DFT results

BaAuTeF (space group P4/nmm) was studied in r2SCAN+rVV10, where its energy separation between the two highest valence bands equals 0.00 eV.
DyHoCBr2 (space group #156) was studied in r2SCAN+rVV10, where its energy separation between the two highest valence bands equals 0.00 eV.
Na2CdGeF8 (space group #65) was studied in r2SCAN, where its energy separation between the two highest valence bands equals 0.34 eV.
TlBa2AcF8 (space group #119) was studied in r2SCAN, where its energy separation between the two highest valence bands equals 1.73 eV.